{"formula": "Ti₂B₂N", "sg": "P-6m2", "xc": "r2SCAN", "net magnetic moment μ [μB per atom]": 0.00}
{"formula": "Rb₂SrGeSe₄", "sg": "P2₁2₁2", "xc": "r2SCAN", "net magnetic moment μ [μB per atom]": 0.00}
{"formula": "RbAgTe", "sg": "P6₃/mmc", "xc": "r2SCAN+rVV10", "net magnetic moment μ [μB per atom]": 0.00}
{"formula": "La₄RuPb₂", "sg": "I-42d", "xc": "r2SCAN", "net magnetic moment μ [μB per atom]": 0.00}
{"formula": "NiP₈", "sg": "C2/m", "xc": "r2SCAN", "net magnetic moment μ [μB per atom]": 0.00}
{"formula": "Ti₃Rh₅", "sg": "Pbam", "xc": "r2SCAN", "net magnetic moment μ [μB per atom]": 0.00}
{"formula": "AuSbI₂Br₂", "sg": "C2", "xc": "r2SCAN", "net magnetic moment μ [μB per atom]": 0.00}
{"formula": "NaBaP", "sg": "P-62m", "xc": "r2SCAN", "net magnetic moment μ [μB per atom]": 0.00}
{"formula": "tetragonal LaVO4", "sg": "I41/amd", "xc": "r2SCAN", "net magnetic moment μ [μB per atom]": 0.00}
{"formula": "AlTa₂N₃", "sg": "P6₃/mmc", "xc": "r2SCAN", "net magnetic moment μ [μB per atom]": 0.00}
{"formula": "Th₂IrGe₂", "sg": "C2/m", "xc": "PBEsol", "net magnetic moment μ [μB per atom]": 0.00}
{"formula": "Zn₂InSi₂As₅", "sg": "C222₁", "xc": "r2SCAN+rVV10", "net magnetic moment μ [μB per atom]": 0.00}